Calculated properties

Crystal & Space group & System & Functional & Remark & Result \\
\hline
Ni$_2$Pt$_3$Fe & Cmmm & - & HSE12s & doubtful: the cells may be in different spin or electronic states, so their differences needn't come from the stated change & density of states within about 0.4 eV of the Fermi energy 0.263 states/eV per atom; spin polarization near E$_F$ -28.18 %; largest local magnetic moment (spin contribution) 3.853 Bohr magnetons \\
Ga2AlB2P5 & Cm & - & r2SCAN & - & theoretical E$_g$ 0.97 eV \\
BiSn$_3$Pd$_4$Ba$_2$ & C222 & Sn-site Pb (Pb$_{\mathrm{Sn}}$) (5-fold site), 1-in-9 replacement & AM05 & - & density of states within about 0.4 eV of the Fermi energy 0.517 states/eV per atom \\
(100)-oriented Zn$_2$MgSe$_3$ surface & I$\bar{4}$m2 & 8.1 Å slab & r²SCAN+D3(BJ) & - & valence band maximum below the vacuum level 6.16 eV \\
silver arsenate & P$\bar{4}$3n & Ag-site Pt (Pt$_{\mathrm{Ag}}$), 1-in-12 replacement & LDA & doubtful: it includes the strain energy of another functional's geometry & substitution energy 1.00 eV \\
La3Rh7Au2 & C2/m & neutral La-on-Rh antisite (6-fold site), 36-atom cell & r2SCAN & - & average outward movement of the atoms coordinating the defect site 0.016 angstrom; largest displacement of a host atom 0.167 angstrom \\
Ga$_5$In$_3$Sb$_8$ & Pmm2 & neutral Ga-on-In antisite (Ga$_{\mathrm{In}}$) (site 3 of 3), supercell size: 32 atoms & r2SCAN & - & average outward movement of the atoms coordinating the defect site -0.125 angstrom; largest displacement of a host atom 0.129 angstrom \\
PtRb$_3$H$_5$ & P4/mbm & neutral vacancy on the Rb sublattice (V$_{\mathrm{Rb}}$) (8-fold site), 36-atom supercell, elemental reference states & PBEsol & - & formation enthalpy 3.09 eV \\
CaHgI2 & R-3m & (11-20) surface, 19.7 Å film & r2SCAN & - & valence band maximum below the vacuum level 5.69 eV \\
(10$\bar{1}$1)-oriented Ga$_3$Ag$_3$Mg surface & R$\bar{3}$ & 12.2 Å slab & PBEsol & - & surface energy per unit area 0.89 J/m2 \\
HgZn4SeTe4 & Cm & (010) surface, 8.6 Å film & r2SCAN & - & surface energy per unit area 0.26 J/m2 \\
(110)-oriented aluminum nitride surface & P4$_2$/mnm & 16.8 Å slab & HSE06 & - & surface energy per unit area 2.53 J/m2 \\